Calculated properties

Within r2SCAN meta-GGA, CoNiAs₂ [P-3m1, #164] is found to have an electrons per atom (filled shells, Co 3d) of 8.0, a band centre from the Fermi level (filled shells, Co 3d) of -2.02 eV, an electrons per atom (filled shells, Ni 3d) of 8.8, a band centre from the Fermi level (filled shells, Ni 3d) of -2.52 eV, an electrons per atom (filled shells, As 4s) of 1.7 and a band centre from the Fermi level (filled shells, As 4s) of -11.86 eV.
Within r2SCAN+rVV10, ordered BaTe₀.₅Se₀.₃₇₅S₀.₁₂₅ [R-3m, #166] is found to have an electrons per atom (filled shells, Ba 5p) of 6.0, a band centre from the valence band top (filled shells, Ba 5p) of -12.39 eV, an electrons per atom (filled shells, Te 5s) of 1.8, a band centre from the valence band top (filled shells, Te 5s) of -9.16 eV, an electrons per atom (filled shells, Te 5p) of 5.4 and a band centre from the valence band top (filled shells, Te 5p) of -0.84 eV.
MgMnGaO4 [P4122] was studied in r2SCAN+U, where its electrons per atom (filled shells, O 2p) equals 5.2 and its band centre from the valence band top (filled shells, O 2p) equals -3.63 eV.
C18H28Cl4N4O10S2Zn [P-1] was studied in r2SCAN+rVV10, where its electrons per atom (filled shells, C 2p) equals 2.7, its band centre from the valence band top (filled shells, C 2p) equals -5.06 eV, its electrons per atom (filled shells, O 2p) equals 4.8, its band centre from the valence band top (filled shells, O 2p) equals -3.02 eV, its electrons per atom (filled shells, S 3p) equals 1.5 and its band centre from the valence band top (filled shells, S 3p) equals -6.69 eV.
Mg3Rh3Ga [Cmmm] was studied in r2SCAN meta-GGA, where its electrons per atom (filled shells, Rh 4d) equals 8.8, its band centre from the Fermi level (filled shells, Rh 4d) equals -2.13 eV, its electrons per atom (filled shells, Ga 4s) equals 1.3, its band centre from the Fermi level (filled shells, Ga 4s) equals -6.80 eV, its electrons per atom (filled shells, Ga 4p) equals 2.4 and its band centre from the Fermi level (filled shells, Ga 4p) equals -3.28 eV.
Sr₂GeTe₄ [Ama2, #40] was studied in r2SCAN+rVV10, where its electrons per atom (filled shells, Ge 4s) equals 1.4, its band centre from the valence band top (filled shells, Ge 4s) equals -8.95 eV, its electrons per atom (filled shells, Ge 4p) equals 2.5, its electrons per atom (filled shells, Te 5s) equals 1.8, its band centre from the valence band top (filled shells, Te 5s) equals -10.24 eV and its electrons per atom (filled shells, Te 5p) equals 4.8.
Y₂MgPt₄Al₃ [P-4m2, #115] was studied in r2SCAN meta-GGA, where its electrons per atom (filled shells, Y 4d) equals 2.0, its band centre from the Fermi level (filled shells, Y 4d) equals -2.75 eV, its electrons per atom (filled shells, Pt 5d) equals 9.1, its band centre from the Fermi level (filled shells, Pt 5d) equals -3.98 eV, its electrons per atom (filled shells, Al 3p) equals 2.4 and its band centre from the Fermi level (filled shells, Al 3p) equals -3.48 eV.
Within r2SCAN meta-GGA, Co2NiZnC [P4/mmm] is found to have an electrons per atom (filled shells, C 2p) of 3.6 and a band centre from the Fermi level (filled shells, C 2p) of -5.69 eV.